DFT results

BaMoF6 (space group R-3) by HSEsol → largest spin moment on one atom 1.722 μB
Na3SmBr6 (space group R-3) by MS-B86bl → largest spin moment on one atom 5.077 μB
V2NbMoTe8 (space group Pmm2), Sn substituting for V (site 1 of 2), 1 in 4 by HSE06 → largest spin moment on one atom 1.909 μB
AgCoF4 (space group Cmmm) by r2SCAN (remark: not the ground state) → largest spin moment on one atom 3.083 μB
Ba3NiGe2O8 (space group P-3m1) by BEEF-vdW → largest spin moment on one atom 1.617 μB
Cs2RuCl4Br2 (space group I4/mmm) by r2SCAN → largest spin moment on one atom 1.435 μB
GdBiSO2 (space group Cm) by PBEsol → largest spin moment on one atom 6.770 μB
VNbO4 (space group Pmma) by WC → largest spin moment on one atom 1.602 μB